{"compound": "TaTiO3N(211)", "space_group": "P2_12_12_1", "method": "r²SCAN", "surface energy [J/m²]": 1.26}
{"compound": "OsBeGe", "space_group": "Fdd2", "system": "(001) surface", "method": "r²SCAN", "remark": "may be polar", "surface energy [J/m²]": 2.13}
{"compound": "SiP4Se2(10-2)", "space_group": "P-1", "method": "r2SCAN+rVV10", "surface energy [J/m²]": 0.46}
{"compound": "Tl4PdI6", "space_group": "P4/mnc", "system": "(201) surface", "method": "r2SCAN+rVV10", "surface energy [J/m²]": 0.25}
{"compound": "Au2Pd5O8(100)", "space_group": "P2_1/c", "method": "r²SCAN", "remark": "may be polar", "surface energy [J/m²]": 1.27}
{"compound": "WCa3O6(010)", "space_group": "P2_1/c", "method": "r2SCAN+U", "surface energy [J/m²]": 1.13}
{"compound": "CdHgMg2S4(101)", "space_group": "I-42m", "method": "r²SCAN", "surface energy [J/m²]": 0.66}
{"compound": "YSc4O", "space_group": "Cmcm", "system": "(021) surface", "method": "r2SCAN+rVV10", "surface energy [J/m²]": 1.29}
{"compound": "ThGd2SrAs4(10-1)", "space_group": "P2/c", "method": "r²SCAN", "surface energy [J/m²]": 0.67}
{"compound": "Ag2Ba(10-11)", "space_group": "P6/mmm", "method": "r²SCAN", "surface energy [J/m²]": 0.52}
{"compound": "Bi2Ti2O7", "space_group": "Cc", "system": "(10-1) surface", "method": "r²SCAN", "remark": "may be polar", "surface energy [J/m²]": 0.87}
{"compound": "Ir4Si3As(011)", "space_group": "Pm", "method": "r²SCAN", "surface energy [J/m²]": 1.58}